Calculated properties

compound & space group & system & theory & remark & result \\
\hline
CFCCHC(CF2)O on the θ-CuAl2(101) surface terminated by Al and Cu & - & - & RPBE//rev-vdW-DF2 & the same calculation in rev-vdW-DF2 missed its lab check; the surface itself rearranges & reaction energy of formation from gaseous H2O, CH4, HF and H2 10.99 eV \\
amorphous mixed oxide of indium, gallium and zinc in the atomic proportions 1:1:4 & - & In atom (bonded to 6 O; 3.85 Å from the defect) at an O vacancy with one H 3.0 Å away (charge -1; as H on metal; the missing O was bonded to 1 In and 2 Zn; the metals nearest to the vacant site are In at 1.5 Å, Zn at 1.7 Å, Zn at 2.6 Å, Ga at 3.1 Å and Zn at 3.1 Å) & r²SCAN & such values missed their lab check, which had only other elements; a learned potential made the glass; metals trap two of the electrons, and in HSE06 such forms are almost never as stable as charge +1 & quadrupole coupling constant C_Q of ¹¹⁵In 236 MHz; EFG asymmetry parameter η 0.80 \\
CuAu-I ordered InGaAs2 & - & In monovacancy paired with Sn substituting for In, alloy with ordered site occupancies, energetically preferred defect structure taken separately for each charge & HSE & it may have changed its form; not checked against measurements & ΔE_form (+2% biaxial strain, (001) plane, q = -1, E_F at VBM) 267 meV \\
zinc-blende GaAs & F-43m & Te on As's site next to a vacancy of Ga, charge -1, spin 1/2, about Cs symmetry, nucleus: As with 3 Ga at 2.45 Å, with the most spin & PBEsol on HSE06 geometries & sensitive to the k-mesh & spin density integrated over the atom's Voronoi cell 0.297 electrons \\
the aqueous oxidation of the Si-H bond of Si-H on the dimer of a nine-atom cage cut from Si(100) and capped with H (a cluster model of silicon) by H2O2 with F⁻ & - & 3 further explicit waters, etchant at 1 mol/L, its parts already together, multistep oxidation & ωB97M-V/SMD//B3LYP-D4 & this method missed its lab check & E_elec(RC) rel. to isolated reactants -26.9 kJ mol⁻¹; E_el(TS1) − E_el(separated reactants) for Si–O bond formation with 2 H transfers 37.9 kJ mol⁻¹; ΔE_elec of the intermediate (adduct) vs. separated reactants 21.8 kJ mol⁻¹; electronic energy of transition state 2 with respect to the isolated reactants, H-O formation, Si-H cleavage, O-O cleavage and H transfer 87.1 kJ mol⁻¹; relative electronic energy of the product complex (separated reactants set to zero) -443.0 kJ mol⁻¹ \\
gas-phase reaction PtCl2 → PtCl + Cl & - & - & a collision-limit estimate on CCSD(T)//PBE0-D3(BJ) with Lindemann falloff & not checked against measurements; the program warned about an electronic state; spin-orbit coupling is treated only roughly & upper-limit log10 k (k in s⁻¹) at 300 °C with 100 Pa of N2 as bath gas -19.0 \\
perovskite SrTiO3 with 2 Ca for Sr and 2 Hf for Ti in 8 formula units & - & one quasi-random cell, stress-free & r²SCAN+rVV10 & not checked against measurements; the perovskite cell's tilts and polarity may come from its cation order & ΔE vs. 0.75 SrTiO3 (perovskite) + 0.25 CaHfO3 (perovskite) 106.4 meV per formula unit \\
2H-MoTe2 & - & Ba substituting for Mo & r²SCAN+rVV10 & - & barium Bader net charge at a total defect charge of +1 1.10 e; barium Bader net charge at a total defect charge of -1 1.07 e \\
wurtzite GaN & P63mc & Be at an interstitial site paired with Mn substituting for Ga, lowest-energy configuration for each charge state & r²SCAN & not checked against measurements & relaxation volume in charge state +1 with the Fermi level at the valence band maximum 8.9 Å^3; charge-state +1 relaxation volume, Fermi level pinned to the conduction band edge 14.6 Å^3; sensitivity of the defect formation energy to biaxial tensile strain in the (001) plane, charge state +1, electron chemical potential at the VBM -125 meV/%; minimum ∂E_form/∂ε over orientations, uniaxial tension along [100] with lateral relaxation, charge state +1, Fermi level at E_v -49 meV/%; maximum strain derivative of the defect formation energy over orientations, uniaxial tension along [100], charge state +1, Fermi level at the VBM -28 meV/% \\
(CH3)2NNH2(ads) on Ir(111) precovered with cyclopentadienyl (Cp) groups at 1.9 per nm² & - & supercell area of 1.61 nm² & rev-vdW-DF2 & this method missed its lab check on clean surfaces; the layer has a lower arrangement that the search missed & surface binding energy of the adsorbate, E_b (negative if bound) -1.34 eV \\
sixfold-coordinated site on the α-AlF3 (01-12) surface & - & reaction Al(acnac)3* → Al vacancy + Al(acnac)3(g) (acnac = 4-iminopent-2-en-2-olate) at a top Al atom (originally bonded to 6 F), 1.92 nm² supercell & RPBE//r²SCAN+rVV10 & not checked against measurements; a state may be metastable; crowded by its periodic images & energy change on desorption of the etch product -0.80 eV \\
gaseous CoCp(CO)(thf) & - & name: carbonyl(cyclopentadienyl)(tetrahydrofuran)cobalt & PBE0-D3(BJ)//ωB97X-D3(BJ) & not checked against measurements & anion VDE (anion is a weakly bound complex of fragments) 1.53 eV \\